C2H6 adsorption complex on clean Ti(0001), adsorbed without dissociation, 0.84/nm² by rev-vdW-DF2 (remark: the program warned about an electronic state) => d_min(C_ads-Ti_surf) 2.57 Å